Computed values

Ge, P-vacancy complex (V_Ge–P_Ge), at the measured lattice, charge 0, spin 1/2, about Cs symmetry, nucleus: Ge with 4 Ge at 2.44 to 2.48 Å, 2.48 Å from the atom with the most spin, mean of 2 alike by hybrid DFT (HSE06) (remark: probably depends on the cell's size; sensitive to the k-mesh; rough, as it's sensitive to the k-mesh; the isotropic part lacks core polarization) => ⁷³Ge Fermi contact hyperfine interaction -6.13 MHz, ⁷³Ge anisotropic hf coupling A_aniso (A∥ = A_iso + 2A_aniso) -2.45 MHz